Calculated properties

r²SCAN predicts that an In atom (with a share of the trapped electrons; neighbours O at 2.06, 2.15 and 2.16 Å; nearest metal In at 2.87 Å; 1.28 Å from the defect) at an O vacancy holding one H (charge -1; as H on metal; the missing O was bonded to 2 In and 2 Zn; nearest metals In at 1.3 Å, In at 1.7 Å, In at 2.8 Å, Zn at 3.8 Å and Ga at 3.8 Å) in amorphous mixed oxide of indium, gallium and zinc in the atomic proportions 3:1:2 (remark: a learned potential made the glass; metals trap two of the electrons, and in HSE06 such forms are almost never as stable as charge +1) has a gain of s electrons in the atom's sphere (relative to the same atom without the defect) of 0.15. RPBE ΔSCF on r2SCAN+rVV10 geometries gives a surface Ta atom (bonded to 5 N and H, and to C of the adsorbate; 0.7 Å below the adsorbate-free surface's top heavy atom) beside intact adsorbed SiMe2(NMe2)2 on adsorbate-free cubic-phase TaN(100) with structural distortion (adsorption density 0.65 nm⁻²) (remark: its lab check passed, but had no case like this; the thin slab distorts; the surface is metastable, as it has a lower form; partly dissociated, with a bond stretched by over 18%; the slab is probably too thin, so it may be 0.4 eV off; its calibration, in a metal, may not carry over) a core-level Ta 4f7/2 binding energy (from the Fermi level, calibrated to one measured line) of 23.70 eV. scalar-relativistic LDA predicts that the V–V pair (neutral atoms, isolated) (lowest-lying state found, central collision (b = 0), energy in the centre-of-mass frame) (remark: not checked against measurements) has a distance of closest approach (at 1 eV) of 1.326 Å, a distance of closest approach (at 3 eV) of 1.289 Å, a distance of closest approach (at 10 eV) of 1.202 Å, a distance of closest approach (at 30 eV) of 1.067 Å, a distance of closest approach (at 100 eV) of 0.870 Å and a distance of closest approach (at 300 eV) of 0.686 Å. rev-vdW-DF2//r2SCAN+rVV10 gives the etch step (*Si)3Si• + HCl(g) → (*Si)3SiCl + H(g) (the dangling bond taking Cl from HCl) on (111)-oriented silicon in which every top surface atom carries one H atom (1.15 nm² slab model) (remark: r2SCAN+rVV10 missed its lab check on barriers; semilocal DFT tends to lower or remove radicals' barriers) an activation barrier (from the adsorbed state) of 0.69 eV, a transition-state energy (relative to the separated reactants) of 0.46 eV and a reverse barrier (from the adsorbed products) of 0.12 eV. harmonic transition-state theory on RPBE//rev-vdW-DF2 predicts that the reaction Ru(CH2CHCH2)2(cod)* → Ru(CH2CHCH2)(CH2CHCH)(cod)* + H* on Ru(0001) (cod: 1,5-cyclooctadiene) (remark: it probably has a faster way to split; the reactant is unbound in this method, so this means little) has a log10 of the forward rate constant in s⁻¹ (200 °C) of 11.5, a log10 of the forward rate constant in s⁻¹ (300 °C) of 11.7 and a log10 of the forward rate constant in s⁻¹ (400 °C) of 11.9. r2SCAN ΔSCF on r2SCAN+rVV10 geometries predicts that a Cl atom (bonded to Si, and to Al of the surface; one of 2 alike) of intact adsorbed SiH2Cl2 on bare α-Al2O3(0001) (coverage 0.73 per nm²) (remark: not checked against measurements; at best metastable, as a reacted form is lower) has a core-level Cl 2p3/2 binding-energy shift (relative to Cl bonded to Si in gaseous SiH2Cl2) of 0.17 eV, an initial-state part of the Cl 2p3/2 shift (relative to Cl bonded to Si in gaseous SiH2Cl2) of 1.35 eV and a final-state (screening) part of the Cl 2p3/2 shift (relative to Cl bonded to Si in gaseous SiH2Cl2) of -1.18 eV. r2SCAN+rVV10 gives an unsupported slab model of β-Ga2O3(100) built from 6 cation layers of the C2/m crystal (planes indexed in a 12.2 × 3.0 × 5.8 Å lattice, (2×1) surface mesh, loading of 1 H2O/35 Å² on each face) (remark: not checked against measurements; sensitive to the arrangement of H) a magnitude of the difference between its faces' vacuum levels of 0.01 eV and a change in ionisation energy from the bare film (from the bulk band edge, mean of both faces) of -0.78 eV. PBE0-D3(BJ) predicts that the gas-phase reaction Al(SiMe3)3 → Al(SiMe3)2 + SiMe3 has a Al-Si distance to the leaving ligand in the reactant of 2.473 Å, a total Wiberg-Mayer bond order to the leaving ligand of 0.93, a relaxed force constant of the bond that breaks of 120 N/m, a Bader charge on the leaving ligand in the reactant of -0.61 e and an electronic dissociation energy to unrelaxed fragments of 273 kJ/mol. r2SCAN+rVV10 predicts that OH adsorbed on chlorinated rutile TiO2(110) with 2.6 terminal and 2.6 bridging Cl per nm² (undissociated, 0.87 molecules/nm²) (remark: not checked against measurements; depends on the slab's thickness; a bond of the surface opens) has an adsorption energy (negative if bound) of -2.39 eV. r²SCAN gives a Zn atom (bonded to 4 O; 2.55 Å from the defect) at interstitial H (charge -1; as a hydroxyl; nearest metals Zn at 2.6 Å, Zn at 2.6 Å, Zn at 2.6 Å, Zn at 2.7 Å and Zn at 2.7 Å) in amorphous Ga-Zn mixed oxide with a molar Ga-to-Zn ratio of 2:1 (remark: such values missed their lab check; a learned potential made the glass; metals trap two of the electrons, and in HSE06 such forms are almost never as stable as charge +1; includes a lasting rearrangement of the glass) a quadrupole coupling C_Q of ⁶⁷Zn of -21.5 MHz and a field-gradient asymmetry η of 0.64. scalar-relativistic Hartree-Fock predicts that the Cr–Bi pair (neutral atoms, isolated) (lowest electronic state found, relative to the separated-atom limit) (remark: not checked against measurements; lacks spin-orbit coupling, which matters here) has an interaction energy (1.8 Å apart) of 10.05 eV, an interaction energy (2 Å apart) of 4.648 eV, an interaction energy (2.2 Å apart) of 1.989 eV and an interaction energy (2.4 Å apart) of 0.700 eV. RPBE//r2SCAN+rVV10 predicts that the etch step *IrBr2 + *Br → IrBr3(g) (the Ir is an adatom, and takes Br from the terrace) on Ir(111) with 1.0×10¹⁴ cm⁻² Br adsorbed on the terrace (A = 1.02 nm² per surface cell) (remark: not checked against measurements; a higher saddle may lie on the way) has an activation barrier of -0.07 eV. LAK + Landauer transport predicts that Ti on the Ru site at the Σ3 (111)[1-10] symmetric tilt grain boundary of CsCl-type RuAl (solute concentration per unit boundary area: 1.62 nm⁻²) (remark: the same calculation in r2SCAN missed its lab check on pure metals' clean boundaries; may not be converged) has a specific resistance added to the clean boundary's of 0.32 fΩ m², a specific resistance of 1.85 fΩ m², a mean electron reflection probability of 71.9 % and a Landauer conductance per area of 0.3891 ×10¹⁵ S/m². PBEsol (partly with r2SCAN force constants) + T-matrix and Boltzmann transport predicts that an oxygen interstitial defect in β-Si3N4 (neutral defects, 1 × 10²⁰ cm⁻³, directionally averaged) (remark: the same calculation in r2SCAN missed its lab check; this method makes the pure crystal's conductivity far too high) has a lattice thermal conductivity at 300 K (with only the defect's force-constant change, as if it had no mass) of 128 W/(m K). optB88-vdW//r2SCAN+rVV10 predicts that the reaction HfCp2Cl2 → Hf(C5H5)2Cl* + Cl* (HfCp2Cl2 = dichlorobis(cyclopentadienyl)hafnium) at a full inhibitor layer of (dimethylamino)trimethylsilane (bound by SiMe3(NMe2) → SiC5H14N* + ½ H2; 2.0 per nm²), less one molecule per cell, on bare tungsten(110) (slab cell with a surface area of 1.48 nm²) (remark: not checked against measurements) has a reaction energy (from the separated reactants to the adsorbed products) of -1.72 eV. r²SCAN gives cubic In2O3 (Ia-3) doped with 1.9×10²¹ cm⁻³ H (4.17% of the O sites) (neutral dopants arranged periodically, cell fixed to the undoped r2SCAN cell) (remark: not checked against measurements) a mean linear lattice strain if the cell were freed of 0.329 %, a linear lattice strain per dopant density of 1.72 Å³ and a computed change in the band gap from the dopants' lattice strain alone of -0.056 eV.